Simulation summary

At the harmonic transition-state theory on rev-vdW-DF2 level, the reaction Ru(dmbd)(CO)3* + O* → Ru(dmbd)(CO)2* + CO2* on Ru(10-11) (dmbd: 2,3-dimethylbutadiene) (remark: this method missed its lab check on barriers; only an estimate, as no saddle converged) shows a log10 of the forward reaction rate per site in s⁻¹ at unit coverages and 200 °C of -4.3, a log10 of the forward reaction rate per site in s⁻¹ at unit coverages and 300 °C of -1.2, a log10 of the forward reaction rate per site in s⁻¹ at unit coverages and 400 °C of 1.0 and a 300 °C reverse rate constant per site at unit coverages, log10(k/s⁻¹) of 5.4.

According to harmonic transition-state theory on r2SCAN+rVV10//rev-vdW-DF2, the reaction Al(CH3)3Br* + MoO2Br* → Al(CH3)2Br* + MoO2(CH3)Br* on Mo(321) (remark: the same calculation in rev-vdW-DF2 missed its lab check on barriers; the program warned about an electronic state; close to its periodic image, so may depend on the cell's size; the path may rise further; only an estimate, as no saddle converged; further bonds break past the saddle) has a log10 of the forward reaction rate per site in s⁻¹ at unit coverages and 200 °C of 8.1, a log10 of the forward reaction rate per site in s⁻¹ at unit coverages and 300 °C of 8.8, a log10 of the forward reaction rate per site in s⁻¹ at unit coverages and 400 °C of 9.3 and a 300 °C reverse rate constant per site at unit coverages, log10(k/s⁻¹) of 1.3.

At the harmonic transition-state theory on RPBE//rev-vdW-DF2 level, the loss of one H atom from adsorbed CH$_3$CH$_2$CH$_2$ to the Rh(211) surface, leaving CH$_3$CHCH$_2$* and H* shows a log10 of the forward rate constant in s⁻¹ at 200 °C of 11.6, a log10 of the forward rate constant in s⁻¹ at 300 °C of 11.8, a log10 of the forward rate constant in s⁻¹ at 400 °C of 11.9 and a 300 °C reverse rate constant per site at unit coverages, log10(k/s⁻¹) of 7.7.

According to harmonic transition-state theory on RPBE//rev-vdW-DF2, CHCHCCCHCH* decomposition to CHCHCCCH* + CH* on an Si-terminated IrSi(011) slab with axes labelled so that b < a < c has a log10 of the forward rate constant in s⁻¹ at 200 °C of -7.8, a log10 of the forward rate constant in s⁻¹ at 300 °C of -4.1, a log10 of the forward rate constant in s⁻¹ at 400 °C of -1.6 and a 300 °C reverse rate constant per site at unit coverages, log10(k/s⁻¹) of 6.6.

According to harmonic transition-state theory on RPBE//rev-vdW-DF2, the reaction SiCl3CH3* → CH3* + SiCl3* on Si-terminated hexagonal MoSi2(10-11) (remark: the reactant is unbound in this method, so this means little) has a log10 of the forward rate constant in s⁻¹ at 200 °C of -10.9, a log10 of the forward rate constant in s⁻¹ at 300 °C of -6.7 and a log10 of the forward rate constant in s⁻¹ at 400 °C of -3.7.

According to harmonic transition-state theory on optB88-vdW//rev-vdW-DF2, the elementary step cyclo-C6* → open-chain C6* over Ir(211) (chain-C6: a chain of bare carbon atoms, ring-C6: a ring of bare carbon atoms) (remark: the same calculation in rev-vdW-DF2 missed its lab check on barriers) has a log10 of the forward rate constant in s⁻¹ at 200 °C of 4.1, a log10 of the forward rate constant in s⁻¹ at 300 °C of 5.7, a log10 of the forward rate constant in s⁻¹ at 400 °C of 6.8 and a log10 of the reverse rate constant in s⁻¹ at 300 °C of -4.9.